{"formula": "4H-SiC", "case": "Be_C, 4H polytype, charge +1, spin 3/2, on the quasi-cubic site of C, about C3v symmetry, nucleus: C with 4 Si at 1.87 to 1.89 Å, 3.17 Å from the atom with the most spin, mean of 3 alike", "xc": "DD-PBE0 on HSE06 geometries", "remark": "this charge is never the stable one", "isotropic ¹³C hyperfine coupling constant [MHz]": 4.71, "dipolar ¹³C hyperfine coupling constant T (A∥ = a_iso + 2T) [MHz]": 1.94, "Voronoi atomic spin population ρ [electrons]": 0.055}